Calculated properties

Crystal; Symmetry; System; Method; Remark; Result
IrO6Pd2; Pnnm; -; r2SCAN; -; "zz component of the Ir electric-field-gradient tensor in its principal axis system -20.0 ×10²¹ V/m²; EFG asymmetry parameter η at the Ir site 0.53; absolute value of eQV_zz/h at the iridium nucleus 394 MHz; highest nuclear quadrupole resonance frequency of iridium 206 MHz"
F-43m SiGe(110) on an I-42d MgGeP2(110) substrate; -; -; r²SCAN+rVV10; -; interface dipole energy 0.48 eV
CuAu-ordered GaSb0.5As0.5; P-4m2; H(i); DD-RSH-CAM; -; "charge-state transition level (+/−) referenced to the VBM 0.50 eV; charge-state transition level (+/−) under the CBM 0.19 eV"
C44H28LiN4; P-1; -; r²SCAN+rVV10; -; enthalpy of formation 0.04 eV/atom
Zr3Co2RhGa3; P-62m; -; r2SCAN; -; minimum spin-wave velocity 47 km/s
Ba5Se4S; Immm; interstitial Se; r²SCAN+rVV10 with HSE06 band edges; -; "charge-state transition level (2+/0) referenced to the VBM 0.28 eV; charge-state transition level (0/2−) referenced to the VBM 2.46 eV; charge-state transition level (0/2−) under the CBM 0.38 eV"
I-42d CdSnP2(100)/I-42d ZnSnAs2(100), coincidence cell 2; -; -; HSE06; not checked against measurements; "VBO (CdSnP2 relative to ZnSnAs2) -0.41 eV; CBO (CdSnP2 relative to ZnSnAs2) 0.14 eV"
MnO8P2; C2/c; -; r²SCAN+U; -; "rms vibrational amplitude of manganese along a single axis at T = 298 K 0.067 Å; rms vibrational amplitude of phosphorus along a single axis at T = 298 K 0.067 Å; rms vibrational amplitude of oxygen along a single axis at T = 298 K 0.093 Å"
Ba(110) on Al-ended Ti3AlC2(0001) (312 MAX structure); -; -; r²SCAN+rVV10; -; work of adhesion Wad (at most 2γ_metal) 0.88 J m-2
Ba3Bi7Pt2; P2/m; -; r²SCAN+rVV10; -; "zz component of the Pt electric-field-gradient tensor in its principal axis system -6.96 ×10²¹ V/m²; EFG asymmetry parameter η at the Pt site 0.54"
BaAlGeH; P3m1; -; r2SCAN; -; polaronic electron mass 0.39 m₀
O-form O5P2; -; T/K = 300; r2SCAN; -; "phonon thermal conductivity along the a axis 6.5 W m⁻¹ K⁻¹; lattice thermal conductivity along [010] 4.7 W m⁻¹ K⁻¹; κph ∥ c 3.2 W m⁻¹ K⁻¹"
LiTa6O15; Pmc21; -; r2SCAN; -; magnetic moment per atom 0.00 Bohr magnetons per atom
I4_1md NbP(001) on a Pnma YF3(010) substrate; -; -; r²SCAN+rVV10; this method failed a lab check: work of separation; work of separation W_sep 0.33 J m-2
BaIr; P6_3/mmc; -; r2SCAN; -; "absolute value of eQV_zz/h at the iridium nucleus 258 MHz; highest nuclear quadrupole resonance frequency of iridium 129 MHz"
B9Ba3InO18; P6_3/m; electron transport; r²SCAN+SOC; -; absolute Seebeck coefficient S(T = 300 K) at doping level N = 1e+20 cm⁻³ -87 μV K⁻¹
AlFO4Se; C2/c; -; r2SCAN; -; "√⟨u_a²⟩ of O at 298 K 0.087 Å; u_rms(O) along b at 298 K 0.096 Å; rms vibrational amplitude of oxygen in the c direction at 298 K 0.099 Å; √⟨u_a²⟩ of F at 298 K 0.098 Å; u_rms(F) along b at 298 K 0.089 Å; rms vibrational amplitude of fluorine in the c direction at 298 K 0.066 Å"
FePd4Pt3; Pmmn; -; r²SCAN+SOC; -; "orbital moment of Fe for c-axis magnetisation 0.070 μB; Fe orbital moment for magnetization along the a axis 0.066 μB"
Ag2AuSiTe4; I-42m; -; r²SCAN+rVV10; -; "zz component of the Au electric-field-gradient tensor in its principal axis system 8.05 ×10²¹ V/m²; EFG asymmetry parameter η at the Au site 0.00; absolute value of eQV_zz/h at the gold nucleus 106 MHz; highest nuclear quadrupole resonance frequency of gold 53.2 MHz"
CCoHfRu2; P4/mmm; -; r²SCAN+SOC; -; "magneto-crystalline anisotropy energy density K_MCA 0.23 MJ/m³; magnetocrystalline energy 0.090 meV per magnetic atom; μ₀H_a 2.7 T; magnetic hardness parameter √(K/(μ₀M_s²)) 2.49; theoretical limit of the magnetic energy product (BH)_max 9 kJ/m³"
rock salt-type KBr(001)–Tl(0001) interface; -; -; r²SCAN+rVV10; -; interfacial spacing d 3.42 Å
OsSbTe; P2_1/c; -; r2SCAN; -; m* (hole polaron) 1.5 m₀
ordered ZrSe0.5S1.5; C2/m; Nb(Zr), 4i Wyckoff site with reduced coordinates (0.25, 0, 0.12); HSE06; -; "charge-state transition level (+/0) referenced to the VBM 0.86 eV; charge-state transition level (+/0) under the CBM 0.48 eV; charge-state transition level (0/−) referenced to the VBM 1.23 eV; charge-state transition level (0/−) under the CBM 0.12 eV"
CuPt2Rh; R-3m; -; r2SCAN; -; "zz component of the Pt electric-field-gradient tensor in its principal axis system -1.44 ×10²¹ V/m²; EFG asymmetry parameter η at the Pt site 0.00"
C2F5LaN4Sr3; Cm; -; r2SCAN; -; "√⟨u_a²⟩ of C at 298 K 0.105 Å; u_rms(C) along b at 298 K 0.096 Å; rms vibrational amplitude of carbon in the c direction at 298 K 0.096 Å; √⟨u_a²⟩ of N at 298 K 0.134 Å; u_rms(N) along b at 298 K 0.115 Å; rms vibrational amplitude of nitrogen in the c direction at 298 K 0.123 Å"
Ba6Rh2Pt; P-31m; -; r2SCAN; -; "zz component of the Pt electric-field-gradient tensor in its principal axis system 0.56 ×10²¹ V/m²; EFG asymmetry parameter η at the Pt site 0.00"
O3PdS; P2_1/m; T/K = 300; r²SCAN+rVV10; -; "phonon thermal conductivity along the a axis 3.7 W m⁻¹ K⁻¹; lattice thermal conductivity along [010] 17 W m⁻¹ K⁻¹; κph ∥ c 9.5 W m⁻¹ K⁻¹"
CoIr; Pnma; -; r²SCAN+SOC; -; "magneto-crystalline anisotropy energy density K_MCA 0.57 MJ/m³; magnetocrystalline energy 0.089 meV per magnetic atom; μ₀H_a 1.5 T; magnetic hardness parameter √(K/(μ₀M_s²)) 0.87; theoretical limit of the magnetic energy product (BH)_max 186 kJ/m³"
IO6PtSr; P312; -; HSE06; -; computed energy gap 1.33 eV
Ag3AuPt3; P6_3/m; -; r2SCAN; -; "zz component of the Pt electric-field-gradient tensor in its principal axis system -3.94 ×10²¹ V/m²; EFG asymmetry parameter η at the Pt site 0.54; zz component of the Au electric-field-gradient tensor in its principal axis system 7.63 ×10²¹ V/m²; EFG asymmetry parameter η at the Au site 0.00"
Bi4PdPtSr2; Amm2; -; r²SCAN+rVV10; -; "zz component of the Pt electric-field-gradient tensor in its principal axis system 5.12 ×10²¹ V/m²; EFG asymmetry parameter η at the Pt site 0.90"
C38H36; P-1; -; r²SCAN+rVV10 shifted to the HSE06 gap; -; "absorption coefficient at 589 nm from direct transitions 0.00 per μm; ideal solar conversion efficiency of a 0.5 micron thick PV cell without phonon-assisted absorption 6.9 %"